Simulation summary

Compound, Space group, System, Method, Remark, Result, lab value
LuGa(BO3)2, "R-3, #148", -, DD-r²SCANH with spin-orbit coupling, -, energy by which the lowest direct gap exceeds the band gap with the DD-r2SCANH functional 0.18 eV, -
AlGeO3, "P-31m, #162", -, HSE06, -, HSE06 conduction-band complexity factor 1; HSE06 electron effective mass along the lightest direction 0.35 m_e; largest principal electron effective mass (HSE06) 0.49 m_e; smallest HSE06 direct gap between the first and second conduction bands near the band edge 2.15 eV; assured n-type complexity factor calculated with the HSE06 hybrid functional 1; assured electron DOS mass mde calculated with the HSE06 hybrid functional 0.43 m_e, -
scandium rhodium oxide (Sc3RhO), "Cmcm, #63", -, "r²SCAN, quasi-harmonic to first order", -, "r²SCAN orientation-averaged coefficient of linear thermal expansion at 300 K 12.5 ×10⁻⁶ K⁻¹; mean linear CTE (300–1000 K, r2SCAN) 13.5 ×10⁻⁶ K⁻¹; average Grüneisen parameter at 300 K (r2SCAN) 1.89; thermal pressure coefficient αK_T at 300 K calculated with r²SCAN 4.50 MPa/K", -
La2S3, Pnma, -, r2SCAN, -, enthalpy of formation -2.51 eV/atom, "formation enthalpy = -1184.1 kJ/mol (rhomb, 298 K)"
titanium vanadium carbide (Ti5VC3), "C2/m, #12", -, r2SCAN, -, calculated density 4.72 g/cc; decomposition energy (negative if stable) 69 meV per atom; atomisation energy per atom 6.35 eV/atom; density of states at the Fermi energy 0.51 per eV per atom, -
manganese cobalt silicide (MnCo3Si4), "R3, #146", (2-1-13) surface, r2SCAN, -, surface energy σ 2.07 J m-2, -
TmCuW2O8, P2/c, interstitial S, the study of a defect in HSE06 (with r²SCAN's lattice and size correction), 4f levels left out, "EA − E_VBM of the defect (HSE06) 1.06 eV; distance of the deepest charge transition level from the closer band edge, calculated with HSE06 1.06 eV", -
Ti2N, Cmcm, (021) surface, PBEsol, -, surface energy σ 2.28 J m-2, -
calcium bismuth oxide (CaBiO3), "P21/c, #14", -, r²SCAN+rVV10, -, total magnetic moment per atom 0.00 μ_B/atom, -
Ag2CdSiO4, "I-4, #82", -, HSE06, -, enthalpy of formation -1.34 eV/atom, -
ilmenite-type MgGeO3, R-3, -, r²SCAN+rVV10, -, self-trapping energy of the hole polaron 0.799 eV; separation between the STH level and the top of the valence band 2.14 eV, -
Be5Te3Se2, C2, Li on Be's site, "r²SCAN, against HSE06's band edges", -, acceptor transition level of the dopant relative to the valence-band maximum 0.38 eV; depth of the deepest CTL from the closest band edge 0.38 eV, -
zinc tin nitride (ZnSnN2), "P3m1, #156", -, r2SCAN, -, cell volume per atom 12.2 Å³ per atom, -
Pt3Cu7, C2/m, -, r2SCAN, -, cell volume per atom 12.7 Å³ per atom, -
TaPtTe5, Cmcm, -, r²SCAN+rVV10, -, shear modulus 19 GPa; modulus of elasticity 49 GPa, -
In32SiP31, "P-43m, #215", -, r²SCAN+rVV10, -, bulk modulus K 70 GPa, -